gaseous ClNO2, name: nitryl chloride / ωB97M-V//ωB97X-D3(BJ) / O 2p content of the strongly stretched anion's excess-electron orbital 56 % / N 2p content of the strongly stretched anion's excess-electron orbital 22 % / N 2s content of the strongly stretched anion's excess-electron orbital 14 % / share of the extra electron's orbital in the much stretched anion that lies outside the free atoms' occupied shells 5 % / root-mean-square radius of the extra electron's orbital in the much stretched anion 1.4 Å